First-principles data

When 1T-hafnium disulfide is calculated with the RPA on parting layers (on PBEsol's orbitals, with r²SCAN+D4's spacing and relaxation), the exfoliation energy by the RPA is 16.4 meV/Å².
We ran r2SCAN on trigonal N3Sc2Ti (space group P-3m1) and found that its energy of formation is -2.10 eV/atom.
When cubic TaZn3(310) surface (space group Pm-3m) is calculated with r2SCAN, the surface energy is 2.16 J/m2.
When YHf15Ti16Al16 (space group P-3m1) is calculated with r2SCAN, the bulk modulus is 109 GPa.
We ran r2SCAN on tetragonal Al12Pb(100) surface (space group I4/mmm) and found that its surface energy is 0.80 J/m2.
When orthorhombic Ge3Sc(111) surface (space group Cmcm) is calculated with r²SCAN+rVV10, the surface energy is 1.24 J/m2.
We ran r2SCAN on hexagonal P3Sc4Te(10-12) surface (space group P6_3/mmc) and found that its work function is 3.95 eV.
We ran r2SCAN on interstitial He in Zr3TiN4 (space group R-3m) and found that its binding energy of one added He atom is -3.90 eV, its volume that one added He atom takes up is 7.6 Å³ and its change of the cell's net moment with one He atom added is 0.00 μB.
When rhombohedral cadmium fluorosulfate (space group R-3) is calculated with r²SCAN+rVV10, the net moment is 0.00 μB/atom.
When tetragonal Hf2N3Ti (space group I4/mmm) is calculated with OFR2, the net moment is 0.00 μB/atom.
We ran HSE06 on hexagonal Li3O19Ta7 (space group P6_3/m) and found that its calculated least direct gap is 4.58 eV, its calculated band gap with spin-orbit coupling is 4.34 eV, its density is 7.90 g/cm³ and its energy above competing phases is 59 meV/atom.
When cubic GeLi2Mg (space group F-43m) is calculated with r²SCAN+rVV10, the bulk modulus is 45 GPa.
We ran r²SCAN+rVV10 on triclinic Ag16Cd7Ge8RhSe24Te8 (space group P1) and found that its density is 5.91 g/cm³, its energy above competing phases is 70 meV/atom, its cohesive energy is 3.12 eV/atom and its states at Fermi level is 0.00 per eV per atom.
When monoclinic CdCu2In2Se5 (space group Cm) is calculated with r2SCAN, the volume is 25.4 Å³/atom.
We ran r²SCAN+rVV10 on trigonal GaInTe (space group P3m1) and found that its volume is 26.8 Å³/atom.
We ran r2SCAN on hexagonal ytterbium diboride (space group P6/mmm) (remark: the magnetic order is undecided) and found that its largest atomic moment is 0.39 μB, its magnetisation is 0.00 T, its size of the spin polarisation at Fermi level is 0.00 % and its lead of parallel spins over the best other order is -1 meV per magnetic atom.